First-principles data

Calculations on an Ag interstitial (Ag_i) in quartz (SiO2) [No. 154] (charge 0, spin 1/2, about C2 symmetry, nucleus: Si with 4 O at 1.63 to 1.71 Å and 1 Ag at 2.46 Å, 2.46 Å from the atom with the most spin) with PBEsol on HSE06 geometries (remark: this charge is never the stable one) yield a net spin on the atom (in its Voronoi cell) of 0.141 electrons.
With ωB97M-V//ωB97X-D3(BJ), we obtain for the dissociative (e,2e) ionization of gas-phase Ga(NH2) to Ga⁺ and neutral NH2 (remark: not checked against measurements) a thermochemical threshold energy at 0 K of 9.58 eV.
With r²SCAN+rVV10, we obtain for Pca2₁ Hf0.5Zr0.5O2 with 3.12% Ca on cation sites, compensated by vacancies on 1.56% of O sites (film orientation (111), biaxial strain +1%, one Zr16Hf15CaO63 SQS, switching path: uniform, via tetragonal) (remark: not checked against measurements) a switching barrier of 39.1 meV per formula unit, an energy of the reversed state relative to the start, with the dopants left in place of 13.6 meV per formula unit, a spontaneous polarization (half the charge switched along c) of 46.6 μC/cm² and a spontaneous polarization (normal to the film) of 26.8 μC/cm².
Calculations on the gas-phase silylation Al(CH3CH(CH3)O)(CH3)2 + SiH4 → Al(SiH3)(CH3)2 + CH3CH(CH3)OH with PBE0-D3(BJ)//ωB97X-D3(BJ) (remark: not checked against measurements) yield a reaction enthalpy at 298 K of 127.9 kJ/mol.
With DFT-r2SCAN, we obtain for S substituting for Al at the Σ5 (210)[001] symmetric tilt grain boundary in CsCl-type RuAl (substituting for Al 1.0 Å from the boundary plane, one solute atom per 1.19 nm²) (remark: not checked against measurements) a segregation energy from a substitutional site in bulk RuAl (negative if bound) of -0.05 eV.
With B3LYP-D4/C-PCM, we obtain for the second activated complex formed as HF breaks the Si–N bond of Si(NH2)2(OH)–NHSiH3 (a cluster mimicking silicon nitride) in aqueous medium (3 further explicit waters, etchant at 1 mol/L, associative path; at this point: H transfer) a Si-N distance (bond to the leaving group) of 1.735 Å and a magnitude of the imaginary frequency of 78 cm-1.
With rev-vdW-DF2//r²SCAN+rVV10, we obtain for the reaction [C5H7O2]* + Mo(NMe2)4 → NMe2* + [C5H7O2]Mo(NMe2)3* (Mo(NMe2)4 = tetrakis(dimethylamido)molybdenum) at a full inhibitor layer of acetylacetone (enol) (bound by Hacac → C5H7O2* + ½ H2; 3.4 per nm²) on bare TiN(100) surface (1.78 nm² supercell) (remark: not checked against measurements; a structure isn't fully relaxed; from a constrained structure, not a true saddle; its electronic state is in doubt) a transition-state energy (relative to the separated reactants) of 3.99 eV and an activation barrier (from the adsorbed state) of 4.48 eV.
Calculations on the aqueous cleavage of the Si-N bond of Si(NH2)2F-NHSiH3 (a cluster model of silicon nitride) by HF2⁻ (6 further explicit waters, etchant at 1 mol/L, associative path) with PBE0-D3(BJ)/SMD//B3LYP-D4 (remark: this method missed its lab check; probably overstates the barrier, as another protonated group would leave first; ωB97M-V's Si-N barriers are far below those from measured etch rates) yield a Gibbs energy barrier at 25 °C (largest rise from the reactants or any minimum reached first) of 46.6 kJ/mol and a log10 of the Eyring rate per bond in s⁻¹ (25 °C, 1 mol/L of etchant) of 4.6.